Calculations on Sc₄TaPN₄ (Immm) with vdW-DF2 yield an E$_{form}$ of -1.58 eV/atom. With r2SCAN+rVV10, we obtain for a Ni atom occupying a Hg lattice site in stannite Cu$_{2}$HgGeS$_{4}$ (substituted fraction x = 1/4) (remark: doubtful: the moment doesn't fit the electron count, so bands are partly filled on this k-mesh) a total spin moment per cell of 1.479 μ_B and a maximum local spin moment of 1.042 μ_B. Calculations on a neutral F vacancy in CsSnF2Br (Cm) (35-atom cell) with AM05 yield a total spin moment per cell of 1 μ_B and a maximum local spin moment of 0.680 μ_B. Calculations on a Ba atom occupying a La lattice site in rhombohedral La$_{3}$Pd$_{4}$ (No. 148) (substituted fraction x = 1/12) with HSE06 yield an electronic density of states near the Fermi level (within about 0.4 eV) of 0.469 states/eV per atom. With r2SCAN, we obtain for a neutral missing Sr atom in monoclinic Sr$_{2}$LaTaO$_{6}$ (No. 14) (relative to the pure elements, supercell of 40 atoms) (remark: doubtful: two programs disagree under PBEsol) a formation energy of 8.28 eV. With PBEsol, we obtain for triclinic MgMnBr$_{6}$ (No. 2) (remark: doubtful: it relaxed to a cell whose proportions differ from the given one's by over 8%) an atomic volume of 25.1 A^3/atom. Calculations on a Sb atom occupying a Pt lattice site (site 1 of 2) in D0c Pt$_{3}$Al (substituted fraction x = 1/24) with HSE06 yield an energy of substitution of 0.02 eV. Calculations on neutral interstitial C in orthorhombic Y$_{4}$Zn$_{3}$Al (No. 47) (supercell of 32 atoms) with r2SCAN yield a maximum host-atom displacement of 0.154 Å. With PBEsol, we obtain for the (110) surface of Ca5AuZn4 (P4/mmm) (10.2 Å film) a computed energy band gap of 0.00 eV. Calculations on a neutral Ru vacancy in Ru2RhAl3 (P4/mmm) (24-atom cell, from the pure elements) with HSE06 (remark: doubtful: it includes the strain energy of another functional's geometry) yield a formation energy of 1.60 eV. Calculations on a S atom occupying a Se lattice site (next to 4 Ag and 2 Bi) in monoclinic Ag$_{3}$BiSe$_{4}$ (No. 12) (substituted fraction x = 1/16) with PBEsol yield an energy of substitution of 0.07 eV. Calculations on a neutral Y-on-In antisite defect in tetragonal YScInAl (No. 99) (supercell of 32 atoms) with r2SCAN+SOC yield an electronic density of states near the Fermi level (within about 0.4 eV) of 0.675 states/eV per atom.